Simulation summary

crystal  space group  case  theory  formation energy [eV]
CdZn₃S₂Te₂  Pm  neutral antisite tellurium on the cadmium sublattice, 32-atom host supercell, chemical potentials taken from the elemental phases  r²SCAN  2.66
O3-type NaTiS₂  -  neutral missing titanium atom, 28-atom host supercell, chemical potentials taken from the elemental phases  PBEsol  3.37
SrCaCr₂O₈  I4̄m2  neutral fluorine interstitial, 36-atom host supercell, chemical potentials taken from the elemental phases  HSE06  0.41
SrMg₄Pd₂  P4₂/mnm  neutral antisite magnesium on the palladium sublattice, 28-atom host supercell, chemical potentials taken from the elemental phases  r²SCAN  1.95